Calculated properties

## NaPuF4 (space group P-6)
DFT (r2SCAN) results
E_form: -3.76 eV/atom

## BiLaO2Te (space group Cmcm, #63)
r2SCAN+rVV10 results
E_form: -2.18 eV/atom